First-principles data

Task: estimate the rVV10 result for ZrPtS₃Te in P3m1.
Answer: lowest optical phonon at the zone centre (negative if imaginary) 23.93 cm⁻¹

Task: estimate the DFT-PBEsol result for ScInN₂ in R3m (ε_biax = -1.5% in the (0001) plane, all other strains zero).
Answer: lowest optical phonon at the zone centre (negative if imaginary) 99.05 cm⁻¹

Q: What does DFT (r2SCAN) give for KCdP in P4/nmm?
A: The lowest optical phonon at the zone centre (negative if imaginary) is 87.97 cm⁻¹, the mean lattice thermal conductivity at 300 K is 2.751 W/(m K), the lattice thermal conductivity across the c axis at 300 K is 3.350 W/(m K), the lattice thermal conductivity along the c axis at 300 K is 1.552 W/(m K) and the mean lattice thermal conductivity at 300 K with a single isotope of each element is 2.781 W/(m K).

Task: estimate the r2SCAN+D3(BJ) result for CO₂ (carbon dioxide) in R3̄c (P = 3 GPa).
Answer: lowest optical phonon at the zone centre (negative if imaginary) 49.06 cm⁻¹

Q: What does MACE-MPA-0 (machine-learned potential) give for TaNb₄CN₄ in P3m1?
A: The lowest optical phonon at the zone centre (negative if imaginary) is 72.64 cm⁻¹.

Task: estimate the SevenNet-0 (machine-learned potential) result for Pb₅Sb₂OTe in P4/mmm.
Answer: lowest optical phonon at the zone centre (negative if imaginary) -199.8 cm⁻¹

Q: What does DFT (r2SCAN) give for Rb2In2PbSn in P4mm (+5.4% shear strain between [001] and [110])?
A: The lowest optical phonon at the zone centre (negative if imaginary) is 30.67 cm⁻¹.

Q: What does DFT (r2SCAN) give for CsFeF₆ in R3̄m?
A: The lowest optical phonon at the zone centre (negative if imaginary) is -37.46 cm⁻¹.

Task: estimate the HISS result for Ta₄Au in I4/m.
Answer: lowest optical phonon at the zone centre (negative if imaginary) 106.5 cm⁻¹

Q: What does hybrid DFT (HSE06) give for c-trizirconium tetranitride (biaxially strained by +0.5% in the (110) plane)?
A: The lowest optical phonon at the zone centre (negative if imaginary) is 127.9 cm⁻¹.

Q: What does DFT-PBEsol give for Cd₂Mg₃S₂Te₃ in R3m?
A: The lowest optical phonon at the zone centre (negative if imaginary) is 21.61 cm⁻¹.

Task: estimate the PBEsol+D4 result for Ga2NP in P-4m2.
Answer: lowest optical phonon at the zone centre (negative if imaginary) 81.14 cm⁻¹